crystal & symmetry & case & theory & Néel temperature by the fit to orders [K] & experiment \\
\hline
Pb2VTcO6 & P4/mbm & transition: Néel & r2SCAN+U fit to orders, Monte Carlo & 952 & - \\
FeCsO$_{2}$ & P2$_{1}$2$_{1}$2$_{1}$ & transition: Néel & r2SCAN+U fit to orders, Monte Carlo & 851 & - \\
CoF$_{3}$ & C2/c & transition: Néel & r2SCAN+U fit to orders, Monte Carlo & 373 & CoF3 (R-3c): Néel temperature 460 K (Mössbauer spectroscopy) \\
hematite (Fe$_{2}$O$_{3}$) & - & - & r2SCAN+U fit to orders, Monte Carlo & 784 & Néel temperature 950 K (α, to weak ferromagnet) \\
Fe$_{2}$CsF$_{7}$ & Pmc2$_{1}$ & transition: Néel & r2SCAN+U fit to orders, Monte Carlo & 271 & - \\